We ran r2SCAN+D4 on C12H10CuN12 in P-1 ((001) biaxial strain, ε = -0.75%) and found that its highest spin moment of any atom is 0.678 μB.
We ran hybrid DFT (HSE06) on Be2HgZnS4 in Cm and found that its calculated direct gap Eg,dir is 2.849 eV.